Simulation summary

RbReF6 (Fm-3m)
functional: PBEsol
formation energy from the elements: -2.4 eV per atom

Cu2Sn3Pb (Pn-3m)
functional: PET-OMat-S (machine-learned potential)
formation energy from the elements: 0.0 eV per atom

ordered RbGeP0.5As0.5 (P3m1)
functional: PET-MAD-S 1.6 (machine-learned potential)
formation energy from the elements: -0.4 eV per atom

CuAgHgSnTe4 (I-4)
functional: PBEsol
formation energy from the elements: -0.1 eV per atom

Pd3AuSn2Sb6 (R-3)
functional: AM05
remark: doubtful: it includes the strain energy of another functional's geometry
formation energy from the elements: -0.3 eV per atom

ordered CdGeP0.5As0.5Bi (P1), 50% unlike-species pairs, P1 ordering
functional: r2SCAN
formation energy from the elements: 0.0 eV per atom

Ta2Pb (I4/mmm)
functional: RPA@r2SCAN
formation energy from the elements: 0.2 eV per atom

BaPbGe2O6 (Fm-3m)
functional: WC
formation energy from the elements: -1.8 eV per atom

Pd4In3Sb (Cmmm)
functional: r2SCAN
formation energy from the elements: -0.3 eV per atom

NaGaCr2O8 (C2/m)
functional: r2SCAN
formation energy from the elements: -1.9 eV per atom

LaAuTe2 (Pnnm)
functional: PBEsol
formation energy from the elements: -0.9 eV per atom

ordered Zr0.8Ti0.2O (C2/m)
functional: r2SCAN
formation energy from the elements: -2.7 eV per atom